DFT results

When LuLa₁₅Si₂₄O₇₂ in P1 is calculated with hybrid DFT (HSE06), the calculated band gap E_g is 6.1 eV.
When SrLi₂GeSe₄ in I4̄2m is calculated with HSE06+D3, the calculated band gap E_g is 2.1 eV.
We ran GW (G0W0 from r2SCAN) on CF4 in C2/c (start: r²SCAN) and found that its calculated band gap E_g is 15.7 eV.
We ran hybrid DFT (HSE06) on PbSe₃ in P2₁/m and found that its calculated band gap E_g is 0.2 eV.
We ran hybrid DFT (HSE06) on LuLiCl₄ in P2/c and found that its calculated band gap E_g is 6.3 eV.
When Cd₂HgTe₃ in P3m1 is calculated with r2SCAN+rVV10, the calculated band gap E_g is 0.4 eV.
We ran DFT (r2SCAN) on PdNbB in Cmcm and found that its calculated band gap E_g is 0.0 eV.
We ran hybrid DFT (HSE06) on rock salt radium oxide (spin polarization neglected) and found that its calculated band gap E_g is 3.1 eV.